DFT results

RPBE//rev-vdW-DF2 gives C atom adsorbed on Ru(0001) at an I precoverage of 5.9 nm⁻² (1.02 nm² cell) (remark: the same calculation in rev-vdW-DF2 missed its lab check on clean surfaces) a formation energy (reference species: CH₄(g), H₂(g)) of 2.19 eV and a change in adsorbate binding energy from the clean surface (positive = weakened, negative = strengthened) of 0.73 eV.
r2SCAN+rVV10//rev-vdW-DF2 gives BHN(C(CH₃)(NCH₃))(CH₃) adsorbed at the (111) facet of Rh (remark: the same calculation in rev-vdW-DF2 missed its lab check; some starts fell apart, so it may be short-lived; the slab's lower magnetic state isn't used) an energy of formation from BH₃(g), NH₃(g), CH₄(g) and H₂(g) of 0.76 eV.
rev-vdW-DF2 gives atomic C on C-precovered Mo(110) (8.9 C/nm²) (1.12 nm² cell) (remark: this method missed its lab check on clean surfaces; the surface itself rearranges; the layer rearranges into a higher form than its reference, and a lower one may exist; the layer has a lower arrangement that the search missed; may include a further rebuilding of the surface) a formation energy (reference species: CH₄(g), H₂(g)) of 0.88 eV and a change in adsorbate binding energy from the clean surface (positive = weakened, negative = strengthened) of 0.01 eV.
HISS predicts that the interstitial O₂ molecule in InGaZnO₄ (amorphous, low density, 5.53 g/cm³) (at a site beside a void where it rests at charge 0 as a triplet O2 molecule, with O bonded to no metal, and O bonded to Zn at 2.28 Å, Fermi level at the conduction band minimum, against O2 gas) (remark: a learned potential made the glass; not checked against measurements, and a related check on crystals missed; without dispersion; one site in one model) has a defect formation energy, q = 0 of 0.54 eV, a defect formation energy, q = -1 of -0.77 eV and a defect formation energy, q = -2 of -1.22 eV.